{"compound": "ZnPt(CN)4", "space_group": "P42/mcm", "system": "(102) surface, ending in N (out of CN) over C (out of CN) and CN", "method": "r²SCAN", "shift of the outer N atoms toward the vacuum, relative to the slab midplane [angstrom]": -1.86}
{"compound": "Sr3Si2As4", "space_group": "C2/c", "system": "(001) face, top layer Si, then As", "method": "r2SCAN+rVV10", "shift of the outer Si atoms toward the vacuum, relative to the slab midplane [angstrom]": -0.53}